compound; space group; case; functional; remark; result
TiCl4 adsorbed on bare Ti(0001); -; coverage 0.84 per nm², intact; r2SCAN+rVV10; "this method missed its lab check; partly dissociated, with a bond stretched by over 18%; may include a change of the slab's magnetic state; the slab's magnetism is unchecked; the slab's magnetism is probably much exaggerated; at best metastable, as a reacted form is lower in r2SCAN+rVV10"; adsorption energy E_ads (negative = exothermic) -5.17 eV
amorphous InGaZnO4 of low density (4.75 g/cm³); -; "O atom (bonded to 3 In; 3.88 Å from the defect) at interstitial H (charge +1; as a hydroxyl; nearest metals In at 2.6 Å, In at 2.6 Å, Zn at 3.7 Å, Zn at 3.7 Å and Zn at 3.8 Å)"; DFT (r2SCAN); "not checked against measurements; a learned potential made the glass; without the cell's charged background, about 0.2 eV higher per unit of positive charge; with the core hole its sign may differ"; "initial-state O 1s core-level binding energy shift relative to the O average in the defect-free film 0.22 eV; O 1s binding energy shift in the initial-state approximation, relative to the same atom without the defect -0.01 eV"
tungsten carbide; P-6m2, hexagonal; vacancy-assisted Co migration, occupying the C lattice site, associated with a missing C atom; optB86b-vdW on r2SCAN geometries; the same calculation in r2SCAN missed its lab check; activation energy for diffusion with a frozen-in vacancy concentration 2.22 eV
bare W(110); -; "reaction SiH(NMe2)3 → Si(NMe2)3* + H* (SiH(NMe2)3 = tris(dimethylamino)silane) at a full inhibitor layer of butanethiol (bound by BuSH → C4H9* + S* + ½ H2; 2.7 per nm²), 1.48 nm² cell, gas at 10 Pa"; transition-state theory on rev-vdW-DF2//r2SCAN+rVV10; "not checked against measurements; with estimated vibrations"; "Arrhenius activation energy Ea with the adsorbed state as initial state, T = 250 °C 1.69 eV; base-10 logarithm of the unimolecular rate constant from the adsorbed state in s⁻¹ at 250 °C -5.9; log10 kr (reverse reaction, kr in s⁻¹) at 250 °C -1.5; base-10 logarithm of the reactive sticking coefficient, 250 °C -17.6"
bare TiN(100) surface; -; "MoCl5 adsorbed on a full inhibitor layer of pivalic acid (bound by tBuCOOH → C5H9O2* + ½ H2; 3.9 per nm²), 1.78 nm² surface unit cell"; transition-state theory on optB88-vdW//r2SCAN+rVV10; "not checked against measurements; each molecule is taken to wait as the bound ion; the adsorbed precursor is ionized, so this holds only at about one per cell; the reference layer relaxed to a lower form; with estimated vibrations"; "Arrhenius activation energy of molecular desorption at 400 °C 1.32 eV; log10(k_des/s⁻¹) for molecular desorption at 250 °C 4.1; log10(k_des/s⁻¹) for molecular desorption at 400 °C 7.0; log10(k_des/s⁻¹) for molecular desorption at 550 °C 8.8"
isolated neutral Ca–Hg atom pair; -; energies in the center-of-mass system, collision at zero impact parameter, lowest state found; scalar-relativistic Hartree-Fock; not checked against measurements; "minimum approach distance at an energy of 1 eV 2.756 Å; minimum approach distance at an energy of 3 eV 2.279 Å; minimum approach distance at an energy of 10 eV 1.836 Å; minimum approach distance at an energy of 30 eV 1.478 Å; minimum approach distance at an energy of 100 eV 1.139 Å; minimum approach distance at an energy of 300 eV 0.877 Å"
gas-phase dissociative electron attachment e⁻ + TaCl4(StBu) → TaCl4 + StBu⁻; -; -; r2SCAN-D4//ωB97X-D3(BJ); not checked against measurements; thermodynamic energy threshold E_thr at 0 K 0.84 eV
adsorbate-free Mo(110); -; Se atom (bonded to 4 Mo of the surface) of reacted H2Se (split into Se (on Mo) and 2 × H (on Mo)), areal coverage of 0.89 per square nanometer; r2SCAN on r2SCAN+rVV10 geometries; other products may be lower; "ground-state QTAIM charge of Se -0.73 e; Se Bader charge (core-hole state, incl. hole charge) -0.56 e; extra electrons in the adsorbate's Bader volumes with the core hole relative to the ground state (overestimate of charge transfer) 0.82"
cubic BAs; F-43m; interstitial Cu; DFT (r2SCAN); -; Bader charge of the Cu atom in charge state +1 0.41 e
isolated neutral P–Sb atom pair; -; spin treatment: unrestricted, state: lowest found; scalar-relativistic r2SCAN; -; "expectation value of S² at a separation of 1.3 Å 0.00; expectation value of S² at a separation of 1.4 Å 0.00; expectation value of S² at a separation of 1.5 Å 0.00; expectation value of S² at a separation of 1.6 Å 0.00; expectation value of S² at a separation of 1.8 Å 0.00; expectation value of S² at a separation of 2 Å 0.00"
Si2H6 on the clean rutile SnO2(110) surface; -; intact molecule, surface coverage 0.78 nm^-2; r2SCAN+rVV10; at best metastable, as a reacted form is lower in r2SCAN+rVV10; "surface deformation energy 0.06 eV; adsorbate distortion energy 0.08 eV; E_int between the deformed adsorbate and surface -1.11 eV; change in nonlocal dispersion energy on adsorption -0.33 eV"
Gd,Sc-codoped t-Hf0.5Zr0.5O2 (P42/nmc) with 3.12% Gd and 3.12% Sc on the cation sublattice and 1.56% of O sites vacant for charge compensation; -; fully relaxed, single Hf15Zr15GdScO63 SQS; hybrid DFT (HSE06); "not checked against measurements; the tetragonal cell is distorted, and is tetragonal only on average"; "shortest pseudocubic lattice parameter 5.087 Å; intermediate edge length of the pseudocubic cell 5.111 Å; longest edge of the pseudocubic cell 5.213 Å"